Cd7HgSe8 (space group P3m1); LDA (remark: doubtful: the gap is so narrow that the bands may be crossed or inverted); theoretical bandgap energy: 0.0 eV
monoclinic Ti5SnN6 (space group C2/m), (001) plane strained biaxially by +4.5%; LDA; density of states within about 0.4 eV of the Fermi energy: 0.541 states/eV per atom
trigonal In3AlGa2N6 (space group P31m), +3% [0001] uniaxial strain; MACE-MPA-0 (machine-learned potential); strain energy: 9.950 meV per atom; tension-positive uniaxial stress: 7.821 GPa
orthorhombic CrWN2 (space group Pmm2), +2% [010] uniaxial strain; PBEsol; longest N–X distance (X = first-shell neighbor): 2.140 angstrom; mean ε_trans: -0.400 %
monoclinic Nb6C5; PBE; heat of formation: -0.7 eV/atom
rhombohedral NiCu4 (space group R-3m); PET-OMat-S (machine-learned potential); heat of formation: 0.0 eV/atom
MgHgZn3S5 (space group R3m); HSE06; theoretical bandgap energy: 2.0 eV
trigonal Ga6TeS2Se3 (space group P321), under biaxial strain of -3.6% in the (0001) plane, other dimensions fixed; PBE+D3(BJ) (remark: doubtful); strain energy: 26.57 meV per atom
orthorhombic Pb2SnTiO6 (space group Pmm2); SevenNet-0 (machine-learned potential); heat of formation: -1.9 eV/atom
trigonal Cd3S2Se (space group P3m1), (0001) plane strained biaxially by -3%; PBE; strain energy: 14.81 meV per atom; avg. in-plane stress (+ = tension): -2.766 GPa
hexagonal MnFeSi (space group P63/mmc), constrained to the MnFeGe lattice; PBE; theoretical bandgap energy: 0.0 eV
cubic Ni5ZnO8 (space group F-43m); PBE+U; max. atomic spin moment ms: 2.010 μB